{"compound": "K₂LaSmSe₄", "space_group": "P2/m, no. 10", "method": "r²SCAN+rVV10 shifted to the HSE06 gap", "long-wavelength refractive index": 2.27, "optical dielectric constant": 5.17, "RI at 589 nm": 2.43, "optical anisotropy Δn in the long-wavelength limit": 0.134, "birefringence value (Δn) at λ = 589 nm": 0.183, "Abbe value": 10}